Au (gold) by PET-OMAD-S (machine-learned potential) -> arithmetic mean of the Voigt and Reuss shear moduli 17.57 GPa, isotropic Young's modulus in the Voigt–Reuss–Hill (VRH) scheme 50.86 GPa, elastic stiffness coefficient c11 176.6 GPa, elastic stiffness coefficient c12 152.9 GPa, elastic stiffness coefficient c44 22.94 GPa, maximum zone-centre phonon frequency ω_max of the modelled cell 145.1 1/cm; vs lab value: shear modulus = 28 GPa (fcc, polycrystal), Young's modulus = 80 GPa (fcc, 293 K), C11 = 186 GPa (single crystal, 298 K, adiabatic), C12 = 157 GPa (fcc), C44 = 42.4 GPa (cubic, single crystal, 298 K, adiabatic)